optB86b-vdW predicts that AlSnTe$_3$ in P$\bar{3}$1m has a formation energy from the elements of -0.2 eV/atom.